DFT results

Calculations on tetragonal Zn₆WZr in P4/mmm, no. 123 with PET-OMat-S (machine-learned potential) yield a ΔE_f of -0.07 eV/atom.

Calculations on hexagonal CdLa₄OS₆ in P6₃mc, no. 186 with PET-OMat-S (machine-learned potential) yield an incompressibility of 67 GPa.